DFT results

Calculations on the (001) orthorhombic Ga$_{5}$CoIr$_{6}$ surface in No. 71 (thickness t = 12.7 Å) with MACE-MPA-0 (machine-learned potential) yield a γ$_{surf}$ of 1.3 J m⁻².
With PBEsol, we obtain for the (010) orthorhombic Ga$_{5}$Co$_{2}$La surface in No. 71 (thickness t = 13.7 Å) a γ$_{surf}$ of 1.4 J m⁻².
With MACE-MPA-0 (machine-learned potential), we obtain for the (100) surface of TaIrO4 in C2/m (17.8 Å film) a γ$_{surf}$ of 1.2 J m⁻².
Calculations on the (010) monoclinic AlBa$_{2}$ surface in No. 12 (thickness t = 9.1 Å) with PET-OMAD-S (machine-learned potential) (remark: doubtful: a label or description may not fit the structure that was computed) yield a γ$_{surf}$ of 0.2 J m⁻².